First-principles data

## InSn₃Sb (indium tin antimonide) (Cc)
Meep, on r2SCAN results
wire-grid extinction ratio at 365 nm: 40.3 dB
wire-grid transmittance at 365 nm: 63 %

## Rh4 Sb1 Sc3 Te3 Zr1 (P4̄2m)
Meep, on r2SCAN with the gap of HSE06 results
wire-grid extinction ratio at 365 nm: 47.6 dB
wire-grid transmittance at 365 nm: 60 %

## Mg2B (P-3m1)
Meep, on r2SCAN results
wire-grid extinction ratio at 365 nm: 17.0 dB
wire-grid transmittance at 365 nm: 70 %

## chalcopyrite In₀.₅Ga₀.₅Sb, gap: own, wavelength: 365, period: 100, width: 30, height: 150
Meep, on r2SCAN with the gap of VASP's r2SCAN results
wire-grid extinction ratio at 365 nm: 57.3 dB
wire-grid transmittance at 365 nm: 58 %

## ordered Ga₀.₅Al₀.₅Sb (I4̄2d)
Meep, on r2SCAN with the gap of HSE06 results
wire-grid extinction ratio at 365 nm: 32.7 dB
wire-grid transmittance at 365 nm: 60 %

## Sc₄Ru₅In intermetallic (R3̄m)
Meep, on r2SCAN results
wire-grid extinction ratio at 365 nm: 38.1 dB
wire-grid transmittance at 365 nm: 63 %

## SnSi (P63mc)
Meep, on r2SCAN with the gap of HSE06 results
wire-grid extinction ratio at 365 nm: 53.7 dB
wire-grid transmittance at 365 nm: 49 %

## Nb₄Ni₈Zn₃Al intermetallic (Pm3̄m)
Meep, on r2SCAN results
wire-grid extinction ratio at 365 nm: 42.6 dB
wire-grid transmittance at 365 nm: 63 %